First-principles data

| formula | space group | case | functional | remark | result |
|---|---|---|---|---|---|
| protonolysis reaction GeCl4(g) + HBr(g) → GeBrCl3(g) + HCl(g) | - | - | PBE0-D3(BJ)//ωB97X-D3(BJ) | - | ΔH_rxn at 298 K -7.9 kJ/mol |
| 4H-SiC | P63mc | C on Si's site next to Si on C's site, 4H polytype, charge +1, spin 1/2, on the hexagonal site of C and the quasi-cubic site of Si, about Cs symmetry, nucleus: Si with 3 C at 1.86 to 1.87 Å and 1 Si at 2.21 Å, 2.21 Å from the atom with the most spin | hybrid DFT (HSE06) | the isotropic part lacks core polarization | ²⁹Si isotropic hyperfine coupling constant 10.1 MHz; anisotropic HF interaction constant b for ²⁹Si (defined by A∥ = a + 2b) 0.51 MHz |
| interstitial O near the interface of amorphous HfO2 on amorphous In3GaZn2O8 | - | 1.4 Å into the amorphous HfO2 from interface 2, bonded to 2 Hf + 1 O at charge 0, bonded to 2 Hf + 1 Zn at charge -2 | HISS | one site in one model; one charge is only metastable; the defect moves or rebonds away from this site; not converged with the cell's size; the same calculation in HSE06 missed its lab check | 0/-1 CTL referenced to the VBM of amorphous In3GaZn2O8 3.41 eV |
| α-cristobalite SiO2(101) with 4.9 single silanols per nm² | - | reaction O-GaMe2* + O3 → O-GaMe(OOOMe)* (oxidant's insertion; following O-H* + GaMe3 → O-GaMe2* + CH4; the grafted Ga is bonded to one O and one OH of the surface), 1.63 nm² cell | ωB97M-V//r2SCAN+rVV10 | not checked against measurements | E(product) − E(separated reactants) -3.16 eV; reaction energy relative to the separated reactants, product at the best site found -3.30 eV |
| α-Al2O3(0001) after chlorination, bearing 5.1 terminal Cl and 5.1 bridging OH per nm² | - | reaction O-H* + SiH(NMe2)3 → O-SiH(NMe2)2* + HNMe2 (first ligand exchange), in-plane supercell area 1.37 nm² | RPBE//r2SCAN+rVV10 | not checked against measurements | adsorption energy prior to reaction, negative for binding 0.43 eV; energy of reaction between isolated reactants and isolated products 2.98 eV; energy of reaction from isolated reactants to isolated products, at the best site identified 1.74 eV; reaction energy from separated reactants to adsorbed products, before desorption 3.13 eV; desorption energy E_des (gaseous product) -0.15 eV |
| cubic diamond (C) | - | Co_C, q = -2, S = 3/2, without phonon–carrier scattering, n_def = 1×10²⁰ cm⁻³ | r2SCAN + T-matrix and Boltzmann transport | this method missed its lab check on dopants that give free carriers; leaves out scattering by the defect's spin or reorientation | phonon thermal conductivity kph at 300 K for a Casimir length of 20 nm 61.4 W m⁻¹ K⁻¹; phonon thermal conductivity kph at 300 K for a Casimir length of 100 nm 161 W m⁻¹ K⁻¹; phonon thermal conductivity kph at 300 K for a Casimir length of 1000 nm 302 W m⁻¹ K⁻¹ |
| ZrSi2 | Cmcm | phosphorus interstitial migration, kick-out ground state P_Si, highest-energy saddle point along [100], nearest neighbours of P: 5 Si, 2 Zr | DFT (r2SCAN) | - | lower P vibrational frequency ħω normal to the jump path in a rigid host lattice 33 meV; higher vibrational energy ħω of P perpendicular to the migration path (host atoms fixed) 38 meV |
| β-Ga2O3 | - | Al_Ga-Ti_Ga associate, charge +1, on the Ga site with 6 O at 1.94 to 2.07 Å, atom: Al with 6 O at 1.87 to 2.01 Å, part of the defect | r2SCAN ΔSCF | such values missed their lab check, which had only other elements | Al 2p BE shift referenced to the aluminum-on-gallium defect with charge 0 0.50 eV; initial-state contribution to the Al 2p core-level shift relative to substitutional Al on the Ga site in charge state 0 0.52 eV; final-state contribution to the Al 2p core-level shift relative to Al on the Ga site in charge state 0 -0.02 eV |
| wurtzite AlN | P63mc | Ca on Al's site next to Hf on Al's site, charge +1, spin 1/2, about C1 symmetry, nucleus: N with 3 Al at 1.90 to 1.94 Å and 1 Ca at 2.19 Å, with the most spin | hybrid DFT (HSE06) | - | p-orbital spin population in the atom's PAW sphere 0.494 electrons |
| the reaction SiBr3CH3* → SiBr2CH3* + Br* on Si-terminated Mo5Si3(110) | - | - | harmonic transition-state theory on optB88-vdW//rev-vdW-DF2 | the same calculation in rev-vdW-DF2 missed its lab check on barriers; an adsorbed state has a lower form, perhaps behind a barrier; DFT didn't follow the whole path | log₁₀ of the forward rate constant kf (s⁻¹) at 200 °C 8.3; log₁₀ of the forward rate constant kf (s⁻¹) at 300 °C 9.0; log₁₀ of the forward rate constant kf (s⁻¹) at 400 °C 9.5 |
| monoclinic HfO2 | P21/c | Sc_Hf-Vac_O associate, O site, CN = 3 (Hf), d_avg = 2.08 Å, M = 1 μB (q = 0), 0 μB (q = -1), metastable at q = -1 | hybrid DFT (HSE06) | - | (0/-1) acceptor level above the valence band 4.60 eV; (0/-1) acceptor level below the conduction band 1.12 eV |
| clausthalite (PbSe) | - | Gd_Pb | hybrid DFT (HSE06) | - | r_min(Gd–Se), charge state q = +1 2.93 Å; gadolinium displacement from the lattice site in the +1 charge state 0.01 Å |
| H2O2-induced oxidation in water of the In–P linkage in an InCl2(H2O)–PH2 cluster representing InP | - | stepwise oxidative pathway, 1 M etchant, 3 added explicit waters | r2SCAN-D4/SMD//B3LYP-D4 | this method missed its lab check; includes the metal's uptake of water; the metal may hold too few waters | free energy of the In–O bond-forming/H-transfer transition state TS2 at 25 °C relative to the reactants at infinite separation 51.2 kJ/mol |
| KNbO3(001) thin-film capacitor (polar tetragonal P4mm phase) with VN(001) electrodes at zero bias (short circuit) | - | 16 cation planes thick, ending in NbO2 below and KO above, rock-salt VN strained to fit the film, started as one domain, polarized toward the top interface, polarity named as it started, at the interface that the polarization points away from | r2SCAN+rVV10 | not checked against measurements; the film split into two opposed domains, so its polarization and field are only means | density of atomic contacts across the interface between film-side Nb and electrode-side V 25.4 per nm²; minimum Nb(film)–V(electrode) interatomic distance d_min 3.11 Å; average Nb–V contact length (Nb in the film, V in the electrode) 3.12 Å |
| Ni(CH2CHCH2)2 adsorbed on the mixed aluminum/nickel-terminated (110) face of NiAl already carrying 12.8 aluminum adatoms per square nanometer | - | slab cell with a surface area of 0.94 nm² | rev-vdW-DF2 | this method missed its lab check on clean surfaces; the surface itself rearranges; it binds differently on the clean surface | change in E_ads with respect to the pristine surface (positive = less strongly bound) -1.03 eV |
| amorphous InGaZnO4 | - | O atom (bonded to 3 In and 1 Ga; 3.87 Å from the defect) at interstitial H (charge +1; as a hydroxyl; nearest metals In at 2.5 Å, Zn at 2.5 Å, Zn at 2.5 Å, Ga at 2.8 Å and Zn at 3.1 Å) | DFT (r2SCAN) | not checked against measurements; a learned potential made the glass; without the cell's charged background, about 0.2 eV higher per unit of positive charge; with the core hole its sign may differ | initial-state O 1s core-level binding energy shift relative to the O average in the defect-free film 0.37 eV; initial-state ΔBE(O 1s) vs. the same atom without the defect 0.12 eV |